Computed values

1. GaZn2AgSe4 (space group Pm, monoclinic), substitutional S on the Se site (S_Se) (next to 1 Ga and 3 Zn), 1 in 16: LDA (remark: doubtful: it includes the strain energy of another functional's geometry) substitution energy -0.28 eV
2. MgCdHg2Se4 (space group I-42m), Cu substituting for Cd, 1 in 4: PBEsol substitution energy 1.40 eV
3. VNbO5 (space group Pnma, orthorhombic), substitutional H on the O site (H_O) (site 3 of 4), 1 in 20: r2SCAN substitution energy 4.11 eV
4. cinnabar-type cadmium telluride (space group P3121, trigonal), substitutional Pb on the Cd site (Pb_Cd), 1 in 12: MS-B86bl (remark: doubtful: it includes the strain energy of another functional's geometry) substitution energy 0.46 eV
5. Bi4As2S3 (space group P-3m1, trigonal), substitutional Te on the As site (Te_As), 1 in 8: SCAN (remark: doubtful: it includes the strain energy of another functional's geometry) substitution energy 0.10 eV
6. cobalt distannide (CoSn2) (space group I4/mcm, tetragonal), substitutional Fe on the Co site (Fe_Co), 1 in 8: HSE06 substitution energy 1.22 eV
7. Zn3HgSeTe3 (space group Amm2, orthorhombic), substitutional In on the Zn site (In_Zn) (next to 1 Se and 3 Te), 1 in 12: MACE-MPA-0+D3(BJ) (machine-learned potential) substitution energy 0.51 eV
8. MgCu2Zn10 (space group P-1), Au substituting for Cu (site 2 of 2), 1 in 4: r²SCAN+rVV10 substitution energy -0.11 eV
9. FeSi-type AlPd, substitutional Co on the Al site (Co_Al), 1 in 16: r2SCAN substitution energy 2.33 eV
10. dizirconium silicide (Zr2Si) (space group I4/mcm, tetragonal), substitutional Mg on the Zr site (Mg_Zr), 1 in 16: PET-OMat-S (machine-learned potential) substitution energy 1.50 eV
11. B2 ruthenium aluminide (space group Pm-3m, cubic), substitutional W on the Al site (W_Al), 1 in 16: PBEsol substitution energy 0.27 eV
12. AlGa5Sb6 (space group Pmm2, orthorhombic), substitutional In on the Al site (In_Al), 1 in 4: r²SCAN+SOC (remark: doubtful: it includes the strain energy of another functional's geometry) substitution energy 0.13 eV
13. Al2CdTe4 (space group P-42m, tetragonal), substitutional Zn on the Al site (Zn_Al), 1 in 8: HSE06 substitution energy 1.19 eV
14. GaFe (space group R-3m, rhombohedral), substitutional Mg on the Fe site (Mg_Fe) (site 1 of 3), 1 in 13: PBEsol substitution energy 1.56 eV
15. Al3Ga4InSe8 (space group P3m1, trigonal), substitutional Si on the Al site (Si_Al) (site 1 of 3), 1 in 12: r²SCAN+D3(BJ) substitution energy 2.42 eV
16. Sn2Ge5Se2Te5 (space group Cm, monoclinic), substitutional I on the Se site (I_Se) (next to 6 Ge), 1 in 6: MS2 (remark: doubtful: it includes the strain energy of another functional's geometry) substitution energy 0.85 eV